{"formula": "sulfur-substituted Zn₀.₆₇Mg₀.₃₃O in the wurtzite structure at an anion-site concentration of 2.08%", "case": "zero pressure, one Zn₃₂Mg₁₆O₄₇S SQS, single-domain state", "xc": "r2SCAN meta-GGA", "remark": "the same calculation in r2SCAN+rVV10 missed its lab check", "d33 [pm/V]": 14.1, "d31 [pm/V]": -6.5, "d15 [pm/V]": -10.5, "effective thin-film piezoelectric constant d33,f, clamped in plane, along c [pm/V]": 7.21}
{"formula": "scandium-doped ZrO₂ in the polar Pca2_1 phase, Sc on 6.25% of cation sites with compensating V_O on 1.56% of O sites", "case": "zero stress, single Zr₃₀Sc₂O₆₃ SQS, single domain, axis 1 ∥ long axis, axis 3 ∥ P (fluorite reference)", "xc": "r2SCAN meta-GGA", "remark": "not checked against measurements", "d33 [pm/V]": -1.5, "d31 [pm/V]": -3.2, "d32 [pm/V]": -2.9, "d15 [pm/V]": -3.3, "d24 [pm/V]": 9.0, "effective thin-film piezoelectric constant d33,f, clamped in plane, along c [pm/V]": -3.29}
{"formula": "polar orthorhombic Hf₀.₅Zr₀.₅O₂ (space group Pca2_1) with 6.25% of the cations replaced by Nb and 3.12% of the anions replaced by N", "case": "zero stress, single Hf₁₅Zr₁₅Nb₂O₆₂N₂ SQS, single domain, axis 1 ∥ long axis, axis 3 ∥ P (fluorite reference)", "xc": "r2SCAN meta-GGA", "remark": "not checked against measurements", "d33 [pm/V]": -1.4, "d31 [pm/V]": -5.3, "d32 [pm/V]": -2.6, "d15 [pm/V]": -4.8, "d24 [pm/V]": 8.7, "effective thin-film piezoelectric constant d33,f, clamped in plane, along c [pm/V]": -3.57}
{"formula": "wurtzite-structure AlN with an overall cation-site La fraction of 8.33% and the dopants filling adjacent cation layers along c in turn", "case": "no applied stress or strain, Al₄₄La₄N₄₈ cell, mono-domain", "xc": "r2SCAN meta-GGA", "remark": "the same calculation in r2SCAN+rVV10 missed its lab check", "d33 [pm/V]": 6.5, "d31 [pm/V]": -2.6, "d15 [pm/V]": -5.5, "effective thin-film piezoelectric constant d33,f, clamped in plane, along c [pm/V]": 4.76}
{"formula": "Be-doped wurtzite ZnO with Be on 33.3% of cation sites", "case": "zero pressure, one Zn₃₂Be₁₆O₄₈ SQS, single-domain state", "xc": "HSE06 hybrid DFT", "remark": "the same calculation in r2SCAN+rVV10 missed its lab check", "d33 [pm/V]": 6.5, "d31 [pm/V]": -3.5, "d15 [pm/V]": -5.7, "effective thin-film piezoelectric constant d33,f, clamped in plane, along c [pm/V]": 3.61}
{"formula": "Hf-doped wurtzite ZnO with Hf on 4.17% of cation sites and charge-compensating vacancies on 4.17% of cation sites", "case": "zero pressure, one Zn₄₄Hf₂O₄₈ SQS, single-domain state", "xc": "DFT (PBEsol)", "remark": "the same calculation in r2SCAN+rVV10 missed its lab check; the gap is narrow, which makes responses unsure", "d33 [pm/V]": 14.0, "d31 [pm/V]": -6.7, "d15 [pm/V]": -13.8, "effective thin-film piezoelectric constant d33,f, clamped in plane, along c [pm/V]": 5.94}
{"formula": "polar orthorhombic Hf₀.₅Zr₀.₅O₂ with Ce substituting for 9.38% of the cations", "case": "zero stress, single Zr₁₅Hf₁₄Ce₃O₆₄ SQS, single domain, axis 1 ∥ long axis, axis 3 ∥ P (fluorite reference)", "xc": "DFT (PBEsol)", "remark": "not checked against measurements", "d33 [pm/V]": -2.8, "d31 [pm/V]": -2.0, "d32 [pm/V]": -2.1, "d15 [pm/V]": -2.2, "d24 [pm/V]": 9.2, "effective thin-film piezoelectric constant d33,f, clamped in plane, along c [pm/V]": -4.22}
{"formula": "wz-ZnO:Li,Al with 16.7% Li and 16.7% Al as percentages of all cation sites", "case": "zero pressure, one Zn₃₂Li₈Al₈O₄₈ SQS, single-domain state", "xc": "DFT (PBEsol)", "remark": "the same calculation in r2SCAN+rVV10 missed its lab check", "d33 [pm/V]": 12.8, "d31 [pm/V]": -5.9, "d15 [pm/V]": -12.0, "effective thin-film piezoelectric constant d33,f, clamped in plane, along c [pm/V]": 7.15}
{"formula": "wurtzite AlN with La on 25% of the cation sites", "case": "stress-free, one quasi-random Al36La12N48 cell, single domain", "xc": "DFT (PBEsol)", "remark": "the same calculation in r2SCAN+rVV10 missed its lab check", "d33 [pm/V]": 8.4, "d31 [pm/V]": -4.6, "d15 [pm/V]": -10.5, "effective thin-film piezoelectric constant d33,f, clamped in plane, along c [pm/V]": 4.86}
{"formula": "lanthanum-doped Hf₀.₅Zr₀.₅O₂ in the polar Pca2_1 phase, La on 18.8% of cation sites with compensating V_O on 4.69% of O sites", "case": "zero stress, single Hf₁₃Zr₁₃La₆O₆₁ SQS, single domain, axis 1 ∥ long axis, axis 3 ∥ P (fluorite reference)", "xc": "DFT (PBEsol)", "remark": "not checked against measurements; functionals disagree widely", "d33 [pm/V]": -0.6, "effective thin-film piezoelectric constant d33,f, clamped in plane, along c [pm/V]": -1.21}
{"formula": "Y-doped wurtzite AlN with Y on 41.7% of cation sites", "case": "zero pressure, one Al₂₈Y₂₀N₄₈ SQS, single-domain state", "xc": "r2SCAN meta-GGA", "remark": "the same calculation in r2SCAN+rVV10 missed its lab check", "d33 [pm/V]": 24.6, "d31 [pm/V]": -10.7, "d15 [pm/V]": -5.5, "effective thin-film piezoelectric constant d33,f, clamped in plane, along c [pm/V]": 11.48}
{"formula": "wurtzite AlN with Be on 25% of the cation sites and Ti on 25% of the cation sites", "case": "stress-free, one quasi-random Al24Be12Ti12N48 cell, single domain", "xc": "HSE06 hybrid DFT", "remark": "the same calculation in r2SCAN+rVV10 missed its lab check; linear only in small strains", "d33 [pm/V]": 20.5, "d31 [pm/V]": -5.8, "d15 [pm/V]": 0.5, "effective thin-film piezoelectric constant d33,f, clamped in plane, along c [pm/V]": 13.17}
{"formula": "arsenic-substituted Al₀.₆₇Sc₀.₃₃N in the wurtzite structure at an anion-site concentration of 2.08%", "case": "zero pressure, one Al₃₂Sc₁₆N₄₇As SQS, single-domain state", "xc": "r2SCAN meta-GGA", "remark": "the same calculation in r2SCAN+rVV10 missed its lab check", "d33 [pm/V]": 17.8, "d31 [pm/V]": -6.4, "d15 [pm/V]": -2.4, "effective thin-film piezoelectric constant d33,f, clamped in plane, along c [pm/V]": 10.54}
{"formula": "wz-AlN:Zn,Ti with 25% Zn and 25% Ti as percentages of all cation sites", "case": "zero pressure, one Al₂₄Zn₁₂Ti₁₂N₄₈ SQS, single-domain state", "xc": "DFT (PBEsol)", "remark": "the same calculation in r2SCAN+rVV10 missed its lab check", "d33 [pm/V]": 11.2, "d31 [pm/V]": -4.5, "d15 [pm/V]": -2.9, "effective thin-film piezoelectric constant d33,f, clamped in plane, along c [pm/V]": 6.71}
{"formula": "Pca2₁ Hf₀.₅Zr₀.₅O₂ with Lu on 12.5% and Nb on 12.5% of the cation sites", "case": "zero stress, single Hf₁₂Zr₁₂Lu₄Nb₄O₆₄ SQS, single domain, axis 1 ∥ long axis, axis 3 ∥ P (fluorite reference)", "xc": "DFT (PBEsol)", "remark": "not checked against measurements", "d33 [pm/V]": -2.2, "d31 [pm/V]": -4.0, "d32 [pm/V]": -2.4, "d15 [pm/V]": -3.7, "d24 [pm/V]": 9.7, "effective thin-film piezoelectric constant d33,f, clamped in plane, along c [pm/V]": -4.22}
{"formula": "samarium-doped HfO₂ in the polar Pca2_1 phase, Sm on 6.25% of cation sites with compensating V_O on 1.56% of O sites", "case": "zero stress, single Hf₃₀Sm₂O₆₃ SQS, single domain, axis 1 ∥ long axis, axis 3 ∥ P (fluorite reference)", "xc": "r2SCAN+rVV10", "remark": "not checked against measurements", "d33 [pm/V]": -2.5, "d31 [pm/V]": -2.3, "d32 [pm/V]": -2.2, "d15 [pm/V]": -2.6, "d24 [pm/V]": 6.5, "effective thin-film piezoelectric constant d33,f, clamped in plane, along c [pm/V]": -3.89}